Computed values

r²SCAN+rVV10 gives F₂ on chlorinated rutile TiO₂(110) (2.6 terminal Cl and 2.6 bridging Cl per nm²) (molecular adsorbate, areal density 0.87 nm⁻²) (remark: at best metastable, as a reacted form is lower in r2SCAN+rVV10) a shortest F-Ti bond length between adsorbate and surface of 2.42 Å and a largest F-F bond length change upon adsorption of 0.042 Å.